Computed values

With DFT-r2SCAN, we obtain for Pd6B (#15) (temperature: 300) a relative weight of four-phonon processes in the scattering of heat-conducting phonons at room temperature (r2SCAN Boltzmann transport) of 8.6 % and a phonon mean free path at 50% cumulative lattice thermal conductivity at room temperature (BTE, r2SCAN) of 9.3 nm.
With DFT-r2SCAN, we obtain for ScNi2Si2 (#139) (temperature: 300) a relative weight of four-phonon processes in the scattering of heat-conducting phonons at room temperature (r2SCAN Boltzmann transport) of 6.0 % and a phonon mean free path at 50% cumulative lattice thermal conductivity at room temperature (BTE, r2SCAN) of 62.4 nm.